Simulation summary

Crystal & Space group & Case & Theory & Band gap by r2SCAN with spin-orbit coupling [eV] \\
\hline
tetragonal thallium cadmium tin telluride (Tl$_2$CdSnTe$_4$) & I-42m & - & r2SCAN with spin-orbit coupling & 0.48 \\
rhombohedral bismuth indium telluride (BiIn$_2$Te$_2$) & R-3m & - & r2SCAN with spin-orbit coupling & 0.00 \\
SrReO3 & Pm-3m & spins: c & r2SCAN with spin-orbit coupling & 0.88 \\